Relaxed structures from a DFT study of Cu(dmap)2 adsorbed on Al-terminated θ-CuAl2(001) precovered with 5.5 CH3 per nm²

They can include metastable forms and reference structures, such as a clean host or a free molecule. Learned potentials proposed many of the starting structures, and made any amorphous part.

A slab (Al80C20Cu31H54N2O2), relaxed in rev-vdW-DF2 with the first 60 atoms held:
189
Lattice="13.5152 0 0 0 13.5152 0 0 0 27.5" pbc="T T F"
Al 2.275 0.068 6
Al 5.474 0.428 6
Al 13.447 2.275 6
Al 3.131 2.635 6
Al 7.681 2.771 6
Al 10.88 3.131 6
Al 5.338 4.978 6
Al 8.537 5.338 6
Al 13.087 5.474 6
Al 2.771 5.834 6
Al 10.744 7.681 6
Al 0.428 8.041 6
Al 4.978 8.177 6
Al 8.177 8.537 6
Al 2.635 10.384 6
Al 5.834 10.744 6
Al 10.384 10.88 6
Al 0.068 11.24 6
Al 8.041 13.087 6
Al 11.24 13.447 6
Cu 0 0 7.218
Cu 9.461 1.352 7.218
Cu 5.406 2.703 7.218
Cu 1.352 4.055 7.218
Cu 10.812 5.406 7.218
Cu 6.758 6.758 7.218
Cu 2.703 8.109 7.218
Cu 12.164 9.461 7.218
Cu 8.109 10.812 7.218
Cu 4.055 12.164 7.218
Al 3.987 0.924 8.435
Al 7.186 1.284 8.435
Al 11.736 1.419 8.435
Al 1.419 1.779 8.435
Al 9.393 3.627 8.435
Al 12.591 3.987 8.435
Al 3.627 4.122 8.435
Al 6.826 4.482 8.435
Al 1.284 6.33 8.435
Al 4.482 6.69 8.435
Al 9.033 6.826 8.435
Al 12.232 7.186 8.435
Al 6.69 9.033 8.435
Al 9.889 9.393 8.435
Al 0.924 9.529 8.435
Al 4.122 9.889 8.435
Al 12.096 11.736 8.435
Al 1.779 12.096 8.435
Al 6.33 12.232 8.435
Al 9.529 12.591 8.435
Cu 0 0 9.653
Cu 9.461 1.352 9.653
Cu 5.406 2.703 9.653
Cu 1.352 4.055 9.653
Cu 10.812 5.406 9.653
Cu 6.758 6.758 9.653
Cu 2.703 8.109 9.653
Cu 12.164 9.461 9.653
Cu 8.109 10.812 9.653
Cu 4.055 12.164 9.653
Al 2.841 5.811 10.723
Al 10.658 7.721 10.716
Al 5.449 0.434 10.841
Al 13.5 2.233 10.832
Al 3.08 2.49 10.771
Al 7.697 2.775 10.822
Al 10.929 3.079 10.753
Al 5.402 4.96 10.829
Al 13.078 5.493 10.807
Al 0.394 8.053 10.804
Al 5.029 8.339 10.797
Al 8.132 8.573 10.824
Al 2.653 10.429 10.791
Al 10.392 10.852 10.832
Al 0.049 11.288 10.835
Al 8.003 13.073 10.791
Al 11.282 13.408 10.785
Al 8.503 5.306 10.868
Al 2.283 0.007 11.018
Al 5.861 10.821 11.044
Cu 9.569 1.301 12.115
Cu 5.436 2.704 12.093
Cu 1.312 4.061 12.085
Cu 10.781 5.344 12.06
Cu 6.757 6.791 12.073
Cu 2.699 8.136 12.097
Cu 12.131 9.488 12.146
Cu 8.132 10.808 12.167
Cu 4.124 12.207 12.257
Cu 0.055 13.494 12.281
Al 7.267 1.117 12.945
Al 3.628 4.131 12.851
Al 1.202 6.373 12.882
Al 4.455 6.669 12.872
Al 0.998 9.831 12.857
Al 9.834 12.473 12.916
Al 12.437 3.718 12.974
Al 9.128 7.017 12.983
Al 12.035 7.245 13.042
Al 9.424 3.499 13.138
Al 6.771 4.55 13.189
Al 7.019 8.906 13.34
Al 4.64 0.834 13.525
Al 11.636 1.049 13.512
Al 0.988 1.992 13.452
Al 9.96 9.612 13.524
Al 3.637 10.034 13.456
Al 6.428 12.094 13.547
Al 12.389 11.594 13.564
Al 1.943 12.358 13.569
O 13.464 6.76 14.236
Cu 10.876 5.428 14.43
C 3.823 5.409 14.586
O 9.529 3.698 14.938
H 2.766 5.482 14.862
H 4.265 4.549 15.122
H 4.326 6.263 15.084
H 2.373 3.292 15.227
C 6.762 4.887 15.167
H 8.992 1.76 15.296
C 1.474 2.668 15.305
C 6.611 8.527 15.265
H 6.282 5.843 15.4
H 5.642 8.019 15.363
H 0.322 8.418 15.422
C 3.573 9.612 15.425
H 12.421 9.883 15.414
C 12.831 10.896 15.438
C 4.714 1.348 15.466
H 7.802 4.943 15.503
C 9.681 9.97 15.502
C 2.281 12.692 15.525
H 5.689 1.845 15.595
H 0.652 3.348 15.59
C 0.036 7.358 15.556
H 7.377 7.813 15.604
H 11.545 8.118 15.577
H 3.641 8.523 15.569
H 0.397 10.808 15.599
H 9.219 10.96 15.607
C 6.526 11.994 15.556
N 11.331 0.873 15.698
H 6.255 4.088 15.729
H 9.403 13.458 15.661
H 2.32 0.239 15.782
H 3.933 2.059 15.766
C 9.473 2.596 15.843
H 2.591 9.936 15.804
H 3.261 12.264 15.779
H 13.15 13.284 15.792
H 11.599 2.935 15.863
H 8.95 9.254 15.9
H 6.603 9.39 15.94
H 7.255 11.259 15.919
H 10.779 12.358 15.857
H 6.844 12.989 15.908
H 4.349 10.082 16.042
H 5.557 11.778 16.029
H 4.673 0.49 16.148
H 1.647 1.956 16.122
H 2.109 7.061 16.062
C 10.384 13.335 16.136
H 13.27 1.486 16.238
C 10.893 2.181 16.243
H 9.559 7.324 16.201
C 12.157 7.431 16.184
H 10.562 9.947 16.155
H 1.54 12.216 16.182
C 12.652 0.591 16.311
N 11.346 6.194 16.315
H 12.405 11.39 16.324
H 1.107 5.615 16.35
C 1.125 6.712 16.398
H 7.593 3.1 16.838
H 12.842 4.763 16.811
C 10.03 6.599 16.874
H 9.383 5.719 16.956
C 8.631 2.865 17.089
H 12.269 7.902 17.183
H 10.263 13.381 17.235
H 10.992 2.128 17.346
C 11.967 5.244 17.261
H 12.523 0.331 17.377
H 1.017 7.02 17.449
H 11.236 4.473 17.521
H 8.634 1.964 17.722
H 9.04 3.694 17.686
H 10.158 7.062 17.872
H 12.271 5.765 18.188
